{"compound": "Cs2UI2Br4", "space_group": "I4/mmm, #139", "method": "r²SCAN+U", "theoretical energy gap [eV]": 1.70}